Simulation summary

tetragonal Ni6MgAlC2 (P4/mmm, #123) (biaxially strained by +1.5% in the (001) plane) was studied in DFT-PBE, where its lattice parameter along the a axis equals 3.849 Å, its length of lattice vector c equals 7.538 Å, its density equals 6.356 g cm⁻³, its mean nearest-neighbour distance equals 2.053 Å, its minimum first-shell distance around Al equals 2.591 Å and its largest Al–ligand distance in the first coordination shell equals 2.722 Å.

rhombohedral Y3Sc3InN7 (R3m, #160) was studied in DFT-PBEsol, where its lattice parameter along the a axis equals 3.313 Å, its length of lattice vector c equals 56.11 Å, its density equals 5.739 g cm⁻³, its mean nearest-neighbour distance equals 2.323 Å, its minimum first-shell distance around In equals 2.335 Å and its largest In–ligand distance in the first coordination shell equals 2.336 Å.

monoclinic ordered In0.5Al0.125Ga0.375P0.75As0.25 (Pm, #6) (biaxially strained by -0.8% in the (001) plane) was studied in DFT-PBE, where its lattice parameter along the a axis equals 7.021 Å, its length of lattice vector b equals 4.056 Å, its length of lattice vector c equals 13.70 Å, its density equals 4.456 g cm⁻³, its mean nearest-neighbour distance equals 2.459 Å and its minimum first-shell distance around Ga equals 2.380 Å.

Co3Ni4Cu3 (P3m1) (-2% biaxial strain in the (0001) plane) was studied in DFT-r2SCAN, where its lattice parameter along the a axis equals 2.426 Å, its length of lattice vector c equals 20.66 Å, its density equals 9.500 g cm⁻³, its mean nearest-neighbour distance equals 2.424 Å, its minimum first-shell distance around Ni equals 2.426 Å and its largest Ni–ligand distance in the first coordination shell equals 2.535 Å.